First-principles data

crystal & space group & method & remark & energy of mixing from Sc2Ge2O7 and Sc2Ti2O7 in the C2/m structure [meV/atom] \\
\hline
monoclinic Sc$_{2}$TiGeO$_{7}$ & Cm & GGA-PBEsol & doubtful: the cell and its end members may not have kept one structure & -6.717 \\